Calculated properties

With HSE, we obtain for Pd4Se (Fdd2, orthorhombic) a DOS near E_F (about ±0.4 eV) of 0.413 states/eV per atom.
Calculations on Y substituting for Sr (next to 10 Ca and 2 Sr) in Sr3Ca5 (Cmmm) (16.7% Y) with TM yield a DOS near E_F (about ±0.4 eV) of 1.334 states/eV per atom.